Simulation summary

According to HISS, tetragonal MoGeSi (100) (space group P4/nmm, No. 129) (8.5 Å film) has a work function of 4.8 eV.
At the r2SCAN level, a (001) film of Mo (about 8 Å thick, with Fe for the outermost Mo) (remark: doubtful) shows a density of states within about 0.2 eV of the Fermi level of 0.884 states/eV per atom and a spin polarisation near the Fermi level of -0.56 %.
According to PBEsol, tetragonal Sn5As4P (100) (space group I4/mmm, No. 139) (6.0 Å film) (remark: doubtful: the cell's symmetry or starting geometry may have kept it from a lower structure) has a density of states within about 0.2 eV of the Fermi level of 0.604 states/eV per atom.
According to r2SCAN, Al5P4Sb (space group C2/m) has a density of states within about 0.4 eV of the Fermi level of 0.216 states/eV per atom.
At the PBEsol level, the (110) surface plane of tetragonal Mg4ZnGa intermetallic (space group P4/mmm, No. 123) (6.9 Å film) shows a surface energy of 0.8 J/m2.
According to MS1, the (110) surface plane of tetragonal Ti2NbIn intermetallic (space group P4/mmm, No. 123) (4.7 Å film) (remark: doubtful: it includes the strain energy of another functional's geometry) has a surface energy of 1.8 J/m2.
According to vdW-DF-cx, hexagonal Co3Ni intermetallic (space group P6_3/mmc, No. 194) has a net moment of 1.3 μB/atom.
According to PBEsol, a Li-for-Ta substitution in tetragonal tantalum vanadium oxide Ta2VO6 (space group P4_2/mnm, No. 136) (1 in 8) (remark: not the ground state) has a net spin moment of the cell of 8 μB and a largest spin moment on one atom of 1.573 μB.
According to MACE-MPA-0 (machine-learned potential), monoclinic palladium platinum silicide PdPt3Si8 (space group C2/m, No. 12) has a shear modulus (Hill average) of 59.62 GPa, a Young's modulus (Hill average) of 159.7 GPa, a highest zone-centre vibration of the computed cell of 412.4 cm⁻¹, an energy of mixing from PtSi2 and PdSi2 in the Pnnm structure of 0.763 meV/atom, a Poisson's ratio (Hill average) of 0.339 and a longitudinal speed of sound in a polycrystal of 5.610 km/s.
According to MACE-MPA-0 (machine-learned potential), cubic scandium zirconium sulfide ScZr3S (space group Pm-3m, No. 221) has a shear modulus (Hill average) of 39.57 GPa, a Young's modulus (Hill average) of 104.6 GPa, an elastic constant C11 of 198.8 GPa, an elastic constant C12 of 47.25 GPa, an elastic constant C44 of 24.82 GPa and a Poisson's ratio (Hill average) of 0.322.
According to MS0, a Cl-for-Se substitution in tetragonal Ga2Se2Te (space group I4_1md, No. 109) (1 in 12) (remark: doubtful: it includes the strain energy of another functional's geometry) has a substitution energy of 0.9 eV.
At the PBEsol level, trigonal Co9B2CSn3 (space group P-3m1, No. 164) shows a volume of 11 Å³/atom.
At the r2SCAN level, TaWMo5 (space group I4mm) shows a density of states within about 0.4 eV of the Fermi level of 0.451 states/eV per atom.
According to HSE06, Na6AsBi (space group P-6m2) has a lattice constant a of 5.254 Å, a lattice constant c of 9.328 Å, a density of 3.141 g/cm³, a mean distance to the nearest neighbour of 3.011 Å and a shortest distance between two atoms of 2.993 Å.
According to PBEsol, triclinic LaPd8In2 intermetallic (space group P-1, No. 2) (remark: doubtful: it relaxed to a cell whose proportions differ from the given one's by over 8%) has an energy of formation of -0.5 eV/atom.
According to HSE06, orthorhombic tantalum tin selenide Ta2SnSe4 (100) (space group Imm2, No. 44) (6.8 Å film) (remark: doubtful: it includes the strain energy of another functional's geometry) has a surface energy of 0.9 J/m2.
According to HSE06, trigonal tantalum tungsten molybdenum carbide TaWMo2C4 (11-20) (space group P3m1, No. 156) (5.8 Å film) has a computed band gap of 0.0 eV.
At the r2SCAN level, a neutral W-on-Mo antisite (site 2 of 5) in orthorhombic WMo11 intermetallic (space group Immm, No. 71) (24-atom cell) shows a mean outward shift of the defect site's first shell of neighbours of 0.002 Å and a largest shift of a host atom of 0.004 Å.
At the PBEsol level, chi-Fe5C2 (001) (7.3 Å film) shows a net moment of 1.3 μB/atom.
According to HISS, the (001) surface of In2HfCl2Br4 (space group C2/m) (11.9 Å film) has an electron affinity of 3.2 eV.
According to PET-OMat-S (machine-learned potential), orthorhombic rhodium platinum germanide RhPtGe2 (space group Pmn2_1, No. 31) has a lowest optical phonon at the zone centre (negative if imaginary) of 68.22 cm⁻¹.
According to r2SCAN-L, a neutral Ti-on-Al antisite (site 1 of 2) in Ti2TaRu6Al3 (space group P-3m1) (36-atom cell) has a density of states within about 0.4 eV of the Fermi level of 0.608 states/eV per atom.
At the optB88-vdW level, Sn substituting for In in Hf10In3Sb3 (space group P-62m) (1 in 6) (remark: doubtful: it includes the strain energy of another functional's geometry) shows a substitution energy of -0.1 eV.
According to PBEsol, monoclinic lithium aluminum gallium sulfide Li3Al2GaS6 (space group Cm, No. 8) has a bulk modulus of 63 GPa.
At the PBEsol level, a neutral missing Sb atom (next to 3 Ga and 1 In) in monoclinic In2Ga3PSb4 (space group Cm, No. 8) (30-atom cell, from the pure elements) (remark: doubtful) shows a defect formation energy of 2.0 eV.
At the SCAN+rVV10 level, the (010) surface of ZrMnGe (space group Pnma) (3.7 Å film) shows a net moment of 1.0 μB/atom.
According to WC, an In-for-Ga substitution (6-fold site) in orthorhombic BaIr2Ga3 intermetallic (space group Cmcm, No. 63) (1 in 12) (remark: doubtful: it includes the strain energy of another functional's geometry) has a substitution energy of 0.7 eV.
At the r2SCAN level, tetragonal copper phosphide Cu8P (100) (space group I4/mmm, No. 139) (3.8 Å film) (remark: doubtful) shows a work function of 4.2 eV.
According to HSE06, the (110) surface plane of tetragonal LaSc5Zn4 intermetallic (space group P4/mmm, No. 123) (4.7 Å film) (remark: doubtful: it includes the strain energy of another functional's geometry) has a surface energy of 1.2 J/m2.
At the HISS+SOC level, the (11-20) surface of ZnPbF6 (space group R-3) (13.1 Å film) shows a computed band gap of 5.0 eV.
At the PBEsol level, monoclinic Mg2Ac4Ni2O11N (space group Pm, No. 6) (close pair) (remark: doubtful: the reference from which the result counts may be unsound) shows an interaction energy of the pair (negative for attraction) of -2.344 eV.
At the PBEsol+DMFT level, a neutral interstitial B atom in tetragonal barium molybdenum oxide Ba2MoO4 (space group I4/mmm, No. 139) (35-atom cell) shows a largest lasting moment of a d shell in the paramagnet of 1.170 μB and a largest instantaneous moment of a d shell of 2.006 μB.